{"formula": "dried non-crystalline SiO2 with strained, surface-exposed Si and free OH at an areal density of 1.4 nm⁻²", "case": "surface Si atom (bonded to 4 O, and to N of the adsorbate; 1.4 Å below the adsorbate-free surface's top heavy atom) beside intact adsorbed SiMe2(NMe2)2, adsorption density 0.69 nm⁻²", "xc": "r2SCAN ΔSCF on r2SCAN+rVV10 geometries", "remark": "its lab check passed, but had no case like this; one small patch, and a learned potential made the glass; the surface is metastable, as it has a lower form", "Si 2p3/2 core-electron binding energy (CEBE) from the adsorbate-free substrate's vacuum level on a scale anchored to one measured line [eV]": 109.09, "XPS chemical shift of Si 2p3/2 from the substrate component [eV]": 0.28, "initial-state contribution to the substrate-referenced silicon 2p3/2 binding-energy shift [eV]": 0.73, "final-state component of the Si 2p3/2 CLS (referenced to the substrate line) [eV]": -0.45}
{"formula": "Si(111), with one H on each top Si atom", "case": "surface Si atom (bonded to 3 Si, and to Si of the adsorbate; 0.1 Å above the adsorbate-free surface's top heavy atom) beside the adsorbed product of the step Si-H* + SiMe3(NMe2) → Si-SiMe3* + HNMe2, coverage 0.87 per nm²", "xc": "HSE06 ΔSCF on r2SCAN+rVV10 geometries", "remark": "its lab check passed, but had no case like this; the product may have lower forms", "Si 2p3/2 core-electron binding energy (CEBE) from the adsorbate-free substrate's vacuum level on a scale anchored to one measured line [eV]": 103.98, "XPS chemical shift of Si 2p3/2 from the substrate component [eV]": -0.08}